Compound; Symmetry; Case; Theory; Remark; ΔEf [eV]
In₃Ga₄AlP₈; #6; Ga_{In}⁰ defect (site 1 of 3), 32-atom host supercell, chemical potentials taken from the elemental phases; r2SCAN meta-GGA; -; -0.35
MgY₃Sc₃Se₈; #166; V_{Y}⁰ defect, 30-atom host supercell, chemical potentials taken from the elemental phases; HSE06 hybrid DFT; doubtful: it includes the strain energy of another functional's geometry; 1.48
hexagonal Rb₂GeF₆; #186; V_{Ge}⁰ defect, 36-atom host supercell, chemical potentials taken from the elemental phases; SevenNet-l3i5+D3(BJ) (machine-learned potential); doubtful: the cell, or its vacuum, may be too small for this result; 14.41
In₈P₇Sb; #160; V_{In}⁰ defect (site 1 of 8), 48-atom host supercell, chemical potentials taken from the elemental phases; r2SCAN meta-GGA; -; 4.42
Sr₂PtNi₃Ge₄; #115; V_{Ge}⁰ defect (site 1 of 3), 30-atom host supercell, chemical potentials taken from the elemental phases; HSE06 hybrid DFT; doubtful: it includes the strain energy of another functional's geometry; 2.02
TaNb₅As₂P₄; #8; V_{Nb}⁰ defect (site 3 of 5), 36-atom host supercell, chemical potentials taken from the elemental phases; SevenNet-l3i5 (machine-learned potential); -; 3.07
FeMnAl₂; #123; Al_{Mn}⁰ defect, 32-atom host supercell, chemical potentials taken from the elemental phases; DFT (PBEsol); doubtful: the cells may be in different spin or electronic states, so their differences needn't come from the stated change; 0.45
Co₆Ni₃Cu; #38; V_{Ni}⁰ defect (next to 8 Co, 2 Cu and 2 Ni), 30-atom host supercell, chemical potentials taken from the elemental phases; r2SCAN meta-GGA; -; 1.71
Mg2Nb2O7; P-1; neutral Mg-on-Nb antisite (6-fold site), 44-atom cell, from the pure elements; r2SCAN+D3(BJ)-ATM; -; 8.16
Zr5Cu3; P4/mmm; neutral Cu vacancy (12-fold site), 32-atom cell, Cu-rich; r2SCAN meta-GGA; doubtful: the cells may differ in a second way, such as a distortion that only some of them made, so their differences needn't come from the stated change; 1.10
ScIn₇N₈; #12; V_{N}⁰ defect (site 1 of 4), 32-atom host supercell, chemical potentials taken from the elemental phases; r2SCAN meta-GGA; -; 2.52
In2GaTeSe2; -; neutral Ga vacancy (next to 1 In and 3 Te) in a sheet, 36-atom cell, from the pure elements; r2SCAN meta-GGA; -; 2.36